Calculations on In diffusing by the vacancy mechanism in ScAl [Pm-3m] (starting from In on Sc's site and a vacancy of Sc, whose lowest pair has In moved to Al's site) with DFT (r2SCAN) yield a Bader charge of In (in the lowest state) of -1.16 e, a magnetic moment of In (in the lowest state) of 0 μB, a relaxation volume (in the lowest state) of -10.5 Å³, a shortest In-Al distance (in the lowest state) of 2.90 Å and a shortest In-Sc distance (in the lowest state) of 2.92 Å.
Calculations on In hopping between interstitial positions in TiTaN2 [I41/amd] (an ordered alloy) with DFT (r2SCAN) yield a Bader charge of In (at the transition state) of 0.86 e, a magnetic moment of In (at the transition state) of 0 μB, a relaxation volume (at the transition state) of 31.5 Å³, a shortest In-N distance (at the transition state) of 2.04 Å and a shortest In-Ti distance (at the transition state) of 2.32 Å.
Calculations on a surface In atom (bonded to 4 O, and to Cl of the adsorbate; 0.8 Å below the adsorbate-free surface's top heavy atom) beside reacted TiCl4 (split into Cl3Ti (on In and O) and Cl (on In)) on clean (111) facet of bixbyite-structured In2O3 (coverage 0.56 per nm²) with r²SCAN on r²SCAN+rVV10 geometries (remark: other products may be lower) yield a Bader charge of In (ground state) of 1.88 e and a Bader charge of In (with the core hole, counting its charge) of 2.29 e.
With DFT (r2SCAN), we obtain for a Pd substitutional on Ga in CuAu-I ordered InGaAs2 (In and Ga in alternate (001) planes (the real alloy is mostly random), charge +1, atom: In with 4 As at 2.63 to 2.67 Å, 4.0 Å from the defect) a Bader charge of In (ground state) of 0.69 e and a change in the Bader charge of In (from the perfect crystal) of -0.02 e.
Calculations on an extra In atom in amorphous Ru37Ta37N26 (relaxed from the largest voids, mean over sites) with DFT (r2SCAN) (remark: a learned potential made the glass) yield a Bader charge of In (at the easiest hop's saddle) of 0.15 e, a Bader volume of In (at the easiest hop's saddle) of 18.7 Å³, a magnetic moment of In (at the easiest hop's saddle) of 0 μB and a distance from In to its nearest atom (at the easiest hop's saddle) of 2.46 Å.
With DFT (r2SCAN), we obtain for In migration by the vacancy mechanism in V2N [P-31m] (on V's site, paired with a vacancy of V) a Bader charge of In (in the lowest state) of -0.24 e, a magnetic moment of In (in the lowest state) of 0 μB, a relaxation volume (in the lowest state) of 7.0 Å³, a shortest In-V distance (in the lowest state) of 2.56 Å and a shortest In-N distance (in the lowest state) of 2.73 Å.
With DFT (r2SCAN), we obtain for interstitial In in amorphous La2O3 (charge +1, mean over cells' lowest sites) (remark: a learned potential made the glass) a Bader charge of In of 0.66 e and a net spin moment of 0.0 μB.
With DFT (r2SCAN), we obtain for a pair made of an O vacancy and an In substitutional on Sn in alpha-SnO [P4/nmm] (charge -1, atom: In with 3 O at 2.35 to 2.38 Å, part of the defect) (remark: the vacancy's electrons may be shared out unevenly) a Bader charge of In (ground state) of 0.69 e.